Hf2SnS4Se2 (Cm) by LDA (remark: doubtful) -> directionally averaged hole effective mass (harmonic mean) 0.479 m0
InGaAl4N2P4 (Cm) by TPSS -> directionally averaged hole effective mass (harmonic mean) 0.553 m0
ordered Al<sub>1.5</sub>In<sub>0.5</sub>O<sub>3</sub> (C2/m) by PBEsol -> directionally averaged hole effective mass (harmonic mean) 1.817 m0, Hill shear modulus 73.54 GPa, polycrystalline Young's modulus (Hill) 193.6 GPa, highest zone-center phonon frequency of the computed cell 884.7 cm-1, polycrystalline Poisson's ratio ν (Hill average) 0.316, polycrystalline longitudinal sound velocity 7.467 km s⁻¹
HfZrSnS6 (R3) by r2SCAN+D3(BJ)+SOC -> directionally averaged hole effective mass (harmonic mean) 0.882 m0
MgSnAt<sub>4</sub> (C2/m) by r2SCAN+rVV10 -> directionally averaged hole effective mass (harmonic mean) 0.555 m0
Ga<sub>3</sub>SeS<sub>2</sub> (Cm), two-dimensional structure, N = 2 layers by r2SCAN+D3(BJ) -> directionally averaged hole effective mass (harmonic mean) 4.286 m0
MoOBr<sub>3</sub>Cl (P1) by r2SCAN+rVV10 (remark: doubtful) -> directionally averaged hole effective mass (harmonic mean) 2.144 m0
ordered Al<sub>0.25</sub>Ga<sub>0.75</sub>SI (Cm) by LAK -> directionally averaged hole effective mass (harmonic mean) 0.800 m0
ordered AlP<sub>0.4</sub>As<sub>0.4</sub>Sb<sub>0.2</sub> (Cm) by BEEF-vdW -> directionally averaged hole effective mass (harmonic mean) 0.369 m0
Sr<sub>2</sub>Ca<sub>2</sub>SO<sub>3</sub> (Imm2) by LMBJ -> directionally averaged hole effective mass (harmonic mean) 1.583 m0
Al<sub>2</sub>S<sub>2</sub>Se (C2/m), two-dimensional structure, N = 2 layers by r2SCAN+D3(BJ) -> directionally averaged hole effective mass (harmonic mean) 0.424 m0
Ba<sub>4</sub>AuPTeS (Pm) by r²SCAN -> directionally averaged hole effective mass (harmonic mean) 0.661 m0